First-principles data

DFT (r2SCAN) predicts that ZrScP$_{2}$ [No. 166] has a formation energy from the elements of -1.6 eV atom⁻¹. DFT (r2SCAN) predicts that Ca4Ni4Ge3 [Cmcm] has a volumetric mass density of 4.82 g/cm3, an E$_{compound}$ − E$_{competing}$ phases of -9 meV atom⁻¹, an atomization energy per atom of 4.04 eV atom⁻¹ and an electronic density of states at the Fermi level N(E$_{F}$) of 0.42 per eV per atom. a search for hops corrected in HSE06 (with a learned potential, which alone relaxed some or all structures) predicts that wolframite-type NbScO$_{4}$ [No. 13] (remark: here with no correction for the supercell's size) has a HSE06 migration energy for vacancy-mediated O diffusion along the most favorable pathway of 1.05 eV. RPBE gives a (100) slab of Ni$_{2}$CoTi [No. 38] a non-dissociative N$_{2}$ adsorption energy with the RPBE functional of -0.53 eV. r2SCAN+rVV10 predicts that a (101) slab of Pb$_{2}$NaSe$_{3}$ [No. 71] has a work function Φ of 5.0 eV. DFT (r2SCAN) predicts that In$_{4}$Ag$_{8}$Sr [No. 139] has a bulk modulus of 71 GPa. DD-r2SCANH with spin-orbit coupling predicts that AgTaWO6 [R3] has a calculated band-gap energy of 3.1 eV. revTPSS gives TbTi2Ga4 [I4/mmm] (remark: 4f levels left out) a calculated band-gap energy of 0.0 eV.